compound  case  theory  remark  quadrupole coupling C_Q of ¹⁷O [MHz]
amorphous In-Ga-Zn oxide (In:Ga:Zn = 1:4:1)  O atom (bonded to 2 Ga and 1 Zn at 1.87 to 1.90 Å), defect-free, quenched sample 5  HSE06 on r2SCAN geometries  such values missed their lab check; a learned potential made the glass  6.91
amorphous In-Zn-O with In:Zn = 1:1  O atom (bonded to 4 In; 2.91 Å from the defect) at an O vacancy holding one H (charge +1; as H on metal; the missing O was bonded to 2 In and 2 Zn; nearest metals Zn at 1.9 Å, In at 2.1 Å, Zn at 2.6 Å, In at 3.0 Å and In at 3.6 Å)  LAK on r2SCAN geometries  such values missed their lab check; a learned potential made the glass  -1.68